Simulation summary

Task: estimate the transition-state theory on rev-vdW-DF2//r2SCAN+rVV10 result for Mo(C6H6)2 adsorbed on a full inhibitor layer of bis(dimethylamino)dimethylsilane (bound by SiMe2(NMe2)2 → SiC4H12N* + C2H6N*; 1.1 per nm²), less one molecule per cell, on clean TiN(100) (1.78 nm² supercell, gas pressure 10 Pa) (remark: not checked against measurements; a structure isn't fully relaxed; its electronic state is in doubt; with estimated vibrations).
Answer: log10 of the fractional coverage of physisorbed or chemisorbed intact molecules in equilibrium with the gas at 250 °C, not counting reactions -5.7

Task: estimate the transition-state theory on rev-vdW-DF2//r2SCAN+rVV10 result for dicarbonyl(cyclopentadienyl)cobalt adsorbed on a full inhibitor layer of acetylacetone (enol) (bound by Hacac → C5H7O2* + ½ H2; 2.5 per nm²) on Ru (0001), bare (1.57 nm² supercell, gas pressure 10 Pa) (remark: not checked against measurements; it binds more strongly between the inhibitors; rates may be too high at low temperature; with estimated vibrations).
Answer: log10 of the fractional coverage of physisorbed or chemisorbed intact molecules in equilibrium with the gas at 250 °C, not counting reactions -8.1

Task: estimate the transition-state theory on r2SCAN+rVV10 result for Hf(NO3)4 adsorbed on a full inhibitor layer of acetic acid (bound by AcOH + NH2* → C2H3O2* + NH3; 4.3 per nm²), less one molecule per cell, on amorphous Si3N4, surface groups: 4.3 NH2/nm² + 4.3 NH/nm² (1.16 nm² supercell, gas pressure 10 Pa) (remark: not checked against measurements; one patch of a glass that a learned potential made; the slab has a lower form; with estimated vibrations).
Answer: log10 of the fractional coverage of physisorbed or chemisorbed intact molecules in equilibrium with the gas at 250 °C, not counting reactions -2.4

Task: estimate the transition-state theory on rev-vdW-DF2//r2SCAN+rVV10 result for butanethiol adsorbed on NH2-covered SiO2(101) in the α-cristobalite phase with an areal density of 4.9 NH2/nm² (1.63 nm² supercell, gas pressure 10 Pa) (remark: not checked against measurements; the slab has a lower form; the surface is metastable, as it has a lower form).
Answer: log10 of the fractional coverage of physisorbed or chemisorbed intact molecules in equilibrium with the gas at 250 °C, not counting reactions -8.1

Task: estimate the transition-state theory on optB88-vdW//r2SCAN+rVV10 result for MoCl5 adsorbed on a full inhibitor layer of butylphosphonic acid (bound by BuPO3H2 + OH* → PC4H10O3* + H2O; 4.7 per nm²) on amorphous Ta2O5 with 4.7 OH per nm² (1.27 nm² cell, gas at 10 Pa) (remark: not checked against measurements; one patch of a glass that a learned potential made; the slab has a lower form; with estimated vibrations).
Answer: log10 of the fractional coverage of physisorbed or chemisorbed intact molecules in equilibrium with the gas at 400 °C, not counting reactions -7.5

Q: What does transition-state theory on optB88-vdW//r2SCAN+rVV10 give for MoO2Br2 adsorbed on a full inhibitor layer of acetic acid (bound by AcOH → C2H3O* + O* + ½ H2; 3.9 per nm²), less one molecule per cell, on bare Mo(110) (1.54 nm² cell, gas at 10 Pa) (remark: not checked against measurements; with estimated vibrations)?
A: The log10 of the fractional coverage of physisorbed or chemisorbed intact molecules in equilibrium with the gas at 400 °C, not counting reactions is 0.0.

Q: What does transition-state theory on optB88-vdW//r2SCAN+rVV10 give for MoO2Cl2 adsorbed on a full inhibitor layer of aniline (bound by aniline + OH* → C6H6N* + H2O; 2.3 per nm²) on monoclinic ZrO2(-111), hydroxylated (4.5 bridging OH per nm²) (1.33 nm² supercell, gas pressure 10 Pa) (remark: not checked against measurements; with estimated vibrations)?
A: The log10 of the fractional coverage of physisorbed or chemisorbed intact molecules in equilibrium with the gas at 400 °C, not counting reactions is -0.3.

Task: estimate the transition-state theory on rev-vdW-DF2//r2SCAN+rVV10 result for MoCl5 adsorbed on a full inhibitor layer of (dimethylamino)trimethylsilane (bound by SiMe3(NMe2) + H* → SiC3H9* + C2H7N; 2.5 per nm²) on amorphous HfO2 with 6.7 OH/nm² (1.19 nm² supercell, gas pressure 10 Pa) (remark: not checked against measurements; one patch of a glass that a learned potential made; with estimated vibrations).
Answer: log10 of the fractional coverage of physisorbed or chemisorbed intact molecules in equilibrium with the gas at 400 °C, not counting reactions -9.0

Task: estimate the transition-state theory on optB88-vdW//r2SCAN+rVV10 result for MoCl5 adsorbed on a full inhibitor layer of butylphosphonic acid (bound by BuPO3H2 + OH* → PC4H10O3* + H2O; 5.6 per nm²), less one molecule per cell, on Cu native-oxide surrogate, Cu2O(100) with 5.6 bridging OH per square nanometer (1.43 nm² supercell, gas pressure 10 Pa) (remark: not checked against measurements; its electronic state is in doubt; the adsorbed precursor is ionized, so this holds only at about one per cell; the reference layer relaxed to a lower form; with estimated vibrations).
Answer: log10 of the fractional coverage of physisorbed or chemisorbed intact molecules in equilibrium with the gas at 400 °C, not counting reactions -3.9

Task: estimate the transition-state theory on optB88-vdW//r2SCAN+rVV10 result for HfCl4 adsorbed on amorphous WO3 slab with a surface OH density of 4.1 per nm², modeling the native oxide on tungsten (1.46 nm² supercell, gas pressure 10 Pa) (remark: not checked against measurements; one patch of a glass that a learned potential made).
Answer: log10 of the fractional coverage of physisorbed or chemisorbed intact molecules in equilibrium with the gas at 250 °C, not counting reactions -2.3

Task: estimate the transition-state theory on optB88-vdW//r2SCAN+rVV10 result for tricarbonyl(trimethylenemethane)ruthenium adsorbed on a full inhibitor layer of 2,2,6,6-tetramethyl-3,5-heptanedione (enol) (bound by Hthd → C11H19O2* + ½ H2; 1.3 per nm²), less one molecule per cell, on bare Cu(111) (1.48 nm² cell, gas at 10 Pa) (remark: not checked against measurements; the inhibitors move aside, over an unknown barrier; with estimated vibrations).
Answer: log10 of the fractional coverage of physisorbed or chemisorbed intact molecules in equilibrium with the gas at 250 °C, not counting reactions -5.9

Q: What does transition-state theory on r2SCAN+rVV10 give for WCl5 adsorbed on amorphous Al2O3 with 7.2 OH/nm² (1.11 nm² supercell, gas pressure 10 Pa) (remark: not checked against measurements; includes a surface proton's move; one patch of a glass that a learned potential made; the adsorbed molecule has a nearly broken bond; the slab has a lower form)?
A: The log10 of the fractional coverage of physisorbed or chemisorbed intact molecules in equilibrium with the gas at 250 °C, not counting reactions is 0.0.